Calculated properties

[G0W0+BSE] rhombohedral ordered Ga0.25Al0.75N (space group R3m), external pressure of 12 GPa: refractive index n at 589 nm with electron-hole interaction = 2.197
[HISS+SOC] monoclinic ordered Rb2.5Na0.5CO3F (space group Pm) (remark: doubtful): directional harmonic mean hole mass ⟨1/mh*⟩⁻¹ = 6.470 m₀